Calculated properties

With GGA-PBE, we obtain for a (10-10)-oriented surface of AuCuSn2 [No. 164] (3.7 Å thin film) a surface energy of 0.51 J/m2. With WC, we obtain for a (100)-oriented surface of CeRh2P2 [No. 129] (6.2 Å thin film) (remark: doubtful: it includes the strain energy of another functional's geometry) a surface energy of 1.45 J/m2. Calculations on the (110) surface of WGeSi [I4mm] (6.9 Å film) with GGA-PBE (remark: doubtful: it includes the strain energy of another functional's geometry) yield a surface energy of 1.91 J/m2. Calculations on the (001) surface of scheelite-type BaWO4 [I41/a] (12.9 Å film) with optB88-vdW (remark: doubtful: it includes the strain energy of another functional's geometry) yield a surface energy of 0.64 J/m2. As measured, Au (Fm-3m) has a mean surface energy of 1.35 J/m². Calculations on a (0001)-oriented surface of hcp gold (12.2 Å thin film) with SevenNet-0 (machine-learned potential) yield a surface energy of 0.70 J/m2. Calculations on the (010) surface of Y2Re2AlSb [Amm2] (6.3 Å film) with GGA-PBE (remark: doubtful: it includes the strain energy of another functional's geometry) yield a surface energy of 1.73 J/m2. Calculations on a (010)-oriented surface of GeSi2N4 [No. 11] (4.4 Å thin film) with GGA-PBE (remark: doubtful: it includes the strain energy of another functional's geometry) yield a surface energy of 2.56 J/m2. Calculations on a (100)-oriented surface of ordered PdTe0.5Se1.5 [No. 4] (12.1 Å thin film) with GGA-PBE yield a surface energy of 0.39 J/m2. Calculations on a (010)-oriented surface of TaW [No. 67] (11.5 Å thin film) with r²SCAN+rVV10 (remark: doubtful: it includes the strain energy of another functional's geometry) yield a surface energy of 3.27 J/m2. With GGA-PBEsol, we obtain for the (100) surface of HfO2 [P42/nmc] (3.6 Å film) (remark: doubtful: it includes the strain energy of another functional's geometry) a surface energy of 1.02 J/m2. Calculations on a (100)-oriented surface of ZrGa3 [No. 139] (7.8 Å thin film) with GGA-PBEsol (remark: doubtful: it includes the strain energy of another functional's geometry) yield a surface energy of 1.71 J/m2. Calculations on the (100) surface of Sc4YN5 [C2/m] (14.1 Å film) with PET-OMat-S (machine-learned potential) yield a surface energy of 2.68 J/m2. With r²SCAN, we obtain for a (110)-oriented surface of LiNi2Sn [No. 225] (8.5 Å thin film) a surface energy of 1.07 J/m2. With r²SCAN, we obtain for a (001)-oriented surface of alpha-strontium disilicide (9.7 Å thin film) a surface energy of 0.94 J/m2. Calculations on the (11-20) surface of layered LiMoO2 [R-3m] (8.3 Å film) with GGA-PBE (remark: doubtful: it includes the strain energy of another functional's geometry) yield a surface energy of 1.49 J/m2. Calculations on a (11-20)-oriented surface of ordered Ga0.5Al0.5N [No. 160] (6.3 Å thin film) with rSCAN (remark: doubtful: it includes the strain energy of another functional's geometry) yield a surface energy of 2.19 J/m2.